Calculated properties

formula  case  theory  remark  result
ligand dissociation step AlH2(acac)(ad) → AlH2(ad) + acac(ad) on the Al/Ru-terminated (110) face of RuAl  acac: acetylacetonate  optB88-vdW//rev-vdW-DF2  this method puts whole depositions too far uphill  ΔE_rxn (species adsorbed separately) 1.19 eV
CHCH(CH)O* → CHCHO* + CH* on Rh(100)  -  r2SCAN+rVV10//rev-vdW-DF2  not checked against measurements  ΔE_rxn (species adsorbed separately) -1.69 eV
dissociation step H2(a) → 2 H(a) over Ir(111) with an adlayer of 2.9 PF3 per nm²  surface cell area 1.03 nm²  RPBE//rev-vdW-DF2  not checked against measurements  ΔE_rxn (species adsorbed separately) -0.65 eV
adsorbed Al(CH3)Cl2 → adsorbed Al(CH3)Cl + adsorbed Cl on η2-CuAl(001) with Al/Cu termination, lattice axes labelled so that b < c < a  -  RPBE//rev-vdW-DF2  this method puts whole depositions too far uphill  ΔE_rxn (species adsorbed separately) 0.19 eV
the reaction CH3OH* → CH3O* + H* on Mo(321) precovered with 7.2 Cl per nm²  1.11 nm² cell  RPBE//rev-vdW-DF2  not checked against measurements  ΔE_rxn (species adsorbed separately) -0.89 eV
the reaction Al(CH3)2BrCl* → Al(CH3)BrCl* + CH3* on Al-terminated D023-ZrAl3(110)  -  RPBE//rev-vdW-DF2  this method puts whole depositions too far uphill  ΔE_rxn (species adsorbed separately) -0.31 eV
MoOI* → MoO* + I* on the Si-terminated Mo5Si3(110) surface  -  RPBE//rev-vdW-DF2  this method puts whole depositions too far uphill  ΔE_rxn (species adsorbed separately) -0.04 eV
reaction Ni(iPr-dad)2* → Ni(iPr-dad)* + iPr-dad* on Al-terminated Ni2Al3(10-11)  iPr-dad: 1,4-diisopropyl-1,4-diazabutadiene  optB88-vdW//rev-vdW-DF2  this method puts whole depositions too far uphill; the surface itself rearranges  ΔE_rxn (species adsorbed separately) -4.09 eV
H-terminated Si0.5Ge0.5(100)-(2×1) with one H per dimer atom  etch step (*Ge)2(*SiH)Ge• + HF(g) → (*Ge)2(*SiH)GeF + H(g) (the dangling bond taking F from HF), 1.22 nm² surface cell  RPBE//r2SCAN+rVV10  not checked against measurements; one random arrangement of the alloy  reaction energy from separated reactants to separated products 1.27 eV
bare GaSb(110)  etch step (*Br)(*SbH)GaBr2 → the surface without it + GaBr3(g) (GaBr3 leaving; once the site has reacted with 3 HBr), 1.58 nm² cell  HSE06-D3(BJ)//r2SCAN+rVV10  not checked against measurements  net reaction energy after product desorption 1.80 eV
the reaction SiH3SiH2SiH2* → SiH2SiH2* + SiH3* on Mo/Si-terminated tetragonal MoSi2(110)  -  r2SCAN+rVV10//rev-vdW-DF2  not checked against measurements; a bond is so stretched that an adsorbate may be little more than its pieces  ΔE_rxn (species adsorbed separately) 0.19 eV
transformation of surface-bound Ta(NH2)I5 into surface-bound Ta(HI)(NH)I4 on the nitrogen-terminated (10-11) face of epsilon-TaN  -  RPBE//rev-vdW-DF2  this method puts whole depositions too far uphill  ΔE_rxn (species adsorbed separately) 1.45 eV